DFT results

At the harmonic transition-state theory on RPBE//rev-vdW-DF2 level, *Co(PF3)3 → *Co(PF3)2 + *PF3 on the Si-terminated (111) facet of CoSi2 (remark: no saddle, as the path falls straight to the products) shows a log₁₀ of the forward rate constant k_f (s⁻¹) at 200 °C of 7.1, a log₁₀ of the forward rate constant k_f (s⁻¹) at 300 °C of 8.0, a log₁₀ of the forward rate constant k_f (s⁻¹) at 400 °C of 8.7 and a base-10 logarithm of the per-site reverse rate constant in s⁻¹ at 300 °C and unit coverages of -1.1.